SrCuGa (210) [P2_13] / r2SCAN+rVV10 / surface energy per unit area: 1.05 J/m2
Mg4Mn5Te3O18 [P-1], (1-12) surface / DFT-r2SCAN / surface energy per unit area: 1.15 J/m2
Sr2GeO4 (001) [I4/mmm] / r2SCAN+U / surface energy per unit area: 0.68 J/m2
LiZnN [F-43m], (331) surface / DFT-r2SCAN (remark: may be polar) / surface energy per unit area: 1.17 J/m2
Sc3Ir5Si2 (111) [P4/mbm] / DFT-r2SCAN / surface energy per unit area: 2.14 J/m2
In7Te10 [R32], (13-41) surface / r2SCAN+rVV10 (remark: perhaps lowered by a distortion) / surface energy per unit area: 0.42 J/m2
Mg2HgCdS4 (001) [P-4m2] / r2SCAN+rVV10 (remark: may be polar) / surface energy per unit area: 1.71 J/m2
In7GaSe20 [Cm], (20-1) surface / r2SCAN+rVV10 (remark: perhaps lowered by a distortion) / surface energy per unit area: 0.16 J/m2
orthorhombic CaNbO3 (110) / DFT-PBEsol / surface energy per unit area: 1.39 J/m2
Ca2Rh3Ge5 (021) [Ibam] / DFT-r2SCAN / surface energy per unit area: 1.09 J/m2
InSbSi2Te6 (0001) [P312] / r2SCAN+rVV10 / surface energy per unit area: 0.14 J/m2
Ca16MnSi7O32 (111) [P1] / DFT-r2SCAN / surface energy per unit area: 0.94 J/m2